Formula, Symmetry, Theory, Remark, Energy of formation [eV/atom]
Ga₄Al₂BP₇, "R3m, #160", r²SCAN, -, -0.46
half-Heusler ZrNiGe, F-43m, GGA-PBEsol, -, -0.84
Zr₄TiZn, "P4/mmm, #123", r²SCAN, -, -0.05
CsNbS₃, "Amm2, #38", RPA@r²SCAN, doubtful: it includes the strain energy of another functional's geometry, -1.25
BaZn3In, I4mm, LDA, -, -0.17
Li₃HfZr₂Se₆, "P-31m, #162", AM05+SOC, doubtful: it includes the strain energy of another functional's geometry, -1.34
CoSn₂, "I4/mcm, #140", PET-OMat-S (machine-learned potential), -, -0.07
RhPtZnSn, "Pmmm, #47", HSE06, -, -0.62
ordered InSe₂.₅S₀.₅, "P1, #1", HSE06+D3(BJ), -, -0.35
In6As2PSb3, C2/m, r²SCAN, -, -0.08
Cs₂Al₂P₂S, "C2/m, #12", RPA@r²SCAN, -, -1.04
CaIn₂S₄, "Cccm, #66", PET-OMat-S (machine-learned potential), -, -0.99